DFT results

compound	space group	system	functional	remark	result
ZrSiO4	I41/amd	F on O's site, charge 0, spin 1/2, about Cs symmetry, nucleus: O with 1 Si at 1.62 Å and 2 Zr at 2.12 to 2.19 Å, 2.12 Å from the atom with the most spin	DD-PBE0 on HSE06 geometries	this charge is never the stable one	¹⁷O isotropic hyperfine coupling constant 4.53 MHz; uniaxial hyperfine constant b of the oxygen-17 nucleus (A∥ = a + 2b) -1.69 MHz; ¹⁷O quadrupolar coupling constant CQ -2.44 MHz; atomic spin population (Voronoi partitioning) 0.035 electrons
monoclinic HfO2	P21/c	Sn on Hf's site next to Sn on Hf's site, charge -1, spin 1/2, about C1 symmetry, nucleus: O with 2 Hf at 2.01 to 2.10 Å and 1 Sn at 2.06 Å, 2.06 Å from the atom with the most spin	r2SCAN on HSE06 geometries	this charge is never the stable one; in a test radical the isotropic part was over 25% off the all-electron value	¹⁷O isotropic hyperfine coupling constant -58.2 MHz; uniaxial hyperfine constant b of the oxygen-17 nucleus (A∥ = a + 2b) -9.05 MHz
monoclinic ZrO2	-	substitutional ruthenium on the zirconium site, charge -1, spin 1/2, about C1 symmetry, nucleus: O with 1 Ru at 1.99 Å and 2 Zr at 2.02 to 2.14 Å, 1.99 Å from the atom with the most spin	HSE06	-	¹⁷O isotropic hyperfine coupling constant -0.14 MHz; uniaxial hyperfine constant b of the oxygen-17 nucleus (A∥ = a + 2b) -6.36 MHz; ¹⁷O quadrupolar coupling constant CQ -3.35 MHz; EFG asymmetry parameter η 0.55; atomic spin population (Voronoi partitioning) 0.034 electrons; local p-channel spin population (PAW-sphere projection) 0.017 electrons
α-quartz SiO2	-	substitutional germanium on the silicon site neighboring substitutional magnesium on the silicon site, charge -1, spin 1/2, about C1 symmetry, nucleus: O with 1 Ge at 1.74 Å and 1 Mg at 1.97 Å, with the most spin	r2SCAN on HSE06 geometries	HSE06, which gave the structure, may spread the hole too far; in a test radical the isotropic part was over 25% off the all-electron value	¹⁷O isotropic hyperfine coupling constant -61.0 MHz; uniaxial hyperfine constant b of the oxygen-17 nucleus (A∥ = a + 2b) -76.1 MHz
MgO	-	substitutional boron on the magnesium site neighboring hydrogen at an interstitial site, charge +1, spin 1/2, about Cs symmetry, nucleus: O with 1 B at 1.51 Å and 5 Mg at 2.10 to 2.38 Å, 1.51 Å from the atom with the most spin, mean of 2 alike	r2SCAN on HSE06 geometries	this charge is never the stable one; in a test radical the isotropic part was over 25% off the all-electron value	¹⁷O isotropic hyperfine coupling constant -47.3 MHz; uniaxial hyperfine constant b of the oxygen-17 nucleus (A∥ = a + 2b) -9.59 MHz
tetragonal HfSiO4	I4_1/amd	substitutional fluorine on the oxygen site neighboring substitutional yttrium on the hafnium site, charge +1, spin 1/2, about Cs symmetry, nucleus: O with 1 Si at 1.63 Å and 2 Hf at 2.13 to 2.25 Å, 2.72 Å from the atom with the most spin, mean of 2 alike	DD-PBE0 on HSE06 geometries	-	¹⁷O isotropic hyperfine coupling constant -4.57 MHz; uniaxial hyperfine constant b of the oxygen-17 nucleus (A∥ = a + 2b) -6.23 MHz; ¹⁷O quadrupolar coupling constant CQ -2.52 MHz; atomic spin population (Voronoi partitioning) 0.034 electrons
beta-Ga2O3	-	substitutional calcium on the gallium site neighboring substitutional lithium on the gallium site, charge 0, spin 1/2, on the Ga site with 4 O at a mean 1.84 Å and the Ga site with 6 O at a mean 2.00 Å, about C1 symmetry, nucleus: O with 1 O at 1.31 Å, 1 Ga at 2.18 Å and 1 Ca at 2.43 Å, with the most spin	r2SCAN on HSE06 geometries	in a test radical the isotropic part was over 25% off the all-electron value	¹⁷O isotropic hyperfine coupling constant -73.4 MHz; uniaxial hyperfine constant b of the oxygen-17 nucleus (A∥ = a + 2b) -89.9 MHz
alpha-Al2O3	-	substitutional nickel on the aluminum site, charge 0, spin 1/2, about C1 symmetry, nucleus: O with 3 Al at 1.83 to 1.93 Å and 1 Ni at 1.96 Å, 1.96 Å from the atom with the most spin	DD-PBE0 on HSE06 geometries	-	¹⁷O isotropic hyperfine coupling constant -46.0 MHz; uniaxial hyperfine constant b of the oxygen-17 nucleus (A∥ = a + 2b) -10.6 MHz; ¹⁷O quadrupolar coupling constant CQ 2.86 MHz; atomic spin population (Voronoi partitioning) 0.054 electrons
α-quartz GeO2	P3121	Al on Ge's site next to N on O's site, charge 0, spin 1, about C1 symmetry, nucleus: O with 2 Ge at 1.74 Å, 3.05 Å from the atom with the most spin	HSE06	-	¹⁷O isotropic hyperfine coupling constant -3.46 MHz; uniaxial hyperfine constant b of the oxygen-17 nucleus (A∥ = a + 2b) -1.11 MHz; ¹⁷O quadrupolar coupling constant CQ -7.56 MHz; EFG asymmetry parameter η 0.63; atomic spin population (Voronoi partitioning) 0.011 electrons; spin-up minus spin-down s occupation in the atom's PAW sphere 0.001 electrons
ordered Hf0.5Zr0.5O2	Pc	substitutional tungsten on the hafnium site neighboring the hafnium vacancy, polar orthorhombic phase, Hf and Zr in alternate (001) planes, charge -3, spin 1/2, about C1 symmetry, nucleus: O with 1 W at 2.02 Å, 2 Zr at 2.15 to 2.26 Å and 1 Hf at 2.37 Å, 2.02 Å from the atom with the most spin	HSE06	-	¹⁷O isotropic hyperfine coupling constant 1.67 MHz; uniaxial hyperfine constant b of the oxygen-17 nucleus (A∥ = a + 2b) -4.11 MHz; ¹⁷O quadrupolar coupling constant CQ -2.76 MHz; EFG asymmetry parameter η 0.65; atomic spin population (Voronoi partitioning) 0.029 electrons; local p-channel spin population (PAW-sphere projection) 0.004 electrons
tetragonal SrTiO3	I4/mcm	W on Ti's site, charge +1, spin 1/2, about C1 symmetry, nucleus: O with 1 Ti at 1.95 Å, 1 W at 1.97 Å and 2 Sr at 2.74 to 2.76 Å, 1.97 Å from the atom with the most spin	HSE06	some of the distortion may be the host's own	¹⁷O isotropic hyperfine coupling constant 4.55 MHz; uniaxial hyperfine constant b of the oxygen-17 nucleus (A∥ = a + 2b) -1.44 MHz; ¹⁷O quadrupolar coupling constant CQ -1.65 MHz; EFG asymmetry parameter η 0.26; atomic spin population (Voronoi partitioning) 0.025 electrons; spin-up minus spin-down s occupation in the atom's PAW sphere -0.001 electrons
anatase TiO2	I41/amd	Cr on Ti's site, charge -1, spin 3/2, about D2d symmetry, nucleus: O with 2 Ti at 1.90 to 1.91 Å and 1 Cr at 1.98 Å, 1.98 Å from the atom with the most spin, mean of 2 alike	HSE06	-	¹⁷O isotropic hyperfine coupling constant 1.61 MHz; uniaxial hyperfine constant b of the oxygen-17 nucleus (A∥ = a + 2b) 1.26 MHz; ¹⁷O quadrupolar coupling constant CQ 2.02 MHz; EFG asymmetry parameter η 0.09; atomic spin population (Voronoi partitioning) 0.016 electrons; spin-up minus spin-down s occupation in the atom's PAW sphere -0.001 electrons
wurtzite ZnO	P63mc	N on O's site next to Na on Zn's site, charge -1, spin 1/2, about C3v symmetry, nucleus: O with 4 Zn at 1.96 to 1.99 Å, 3.29 Å from the atom with the most spin, mean of 6 alike	PBEsol on HSE06 geometries	-	¹⁷O isotropic hyperfine coupling constant 2.06 MHz; uniaxial hyperfine constant b of the oxygen-17 nucleus (A∥ = a + 2b) -0.26 MHz; ¹⁷O quadrupolar coupling constant CQ -0.38 MHz; atomic spin population (Voronoi partitioning) -0.001 electrons
cubic In2O3	-	substitutional gallium on the indium site neighboring substitutional nitrogen on the oxygen site, charge 0, spin 1/2, on the In site with 6 O at a mean 2.19 Å, about C1 symmetry, nucleus: O with 4 In at 2.15 to 2.22 Å, 2.88 Å from the atom with the most spin	DD-PBE0 on HSE06 geometries	-	¹⁷O isotropic hyperfine coupling constant -7.94 MHz; uniaxial hyperfine constant b of the oxygen-17 nucleus (A∥ = a + 2b) -5.26 MHz; ¹⁷O quadrupolar coupling constant CQ 1.15 MHz; atomic spin population (Voronoi partitioning) 0.029 electrons
hexagonal La2O3	-	substitutional germanium on the lanthanum site neighboring substitutional silicon on the lanthanum site, charge -1, spin 1/2, about C1 symmetry, nucleus: O with 1 Ge at 1.95 Å and 3 La at 2.40 to 2.43 Å, 1.95 Å from the atom with the most spin	DD-PBE0 on HSE06 geometries	this charge is never the stable one	¹⁷O isotropic hyperfine coupling constant -3.52 MHz; uniaxial hyperfine constant b of the oxygen-17 nucleus (A∥ = a + 2b) -7.85 MHz; ¹⁷O quadrupolar coupling constant CQ -3.08 MHz; atomic spin population (Voronoi partitioning) 0.060 electrons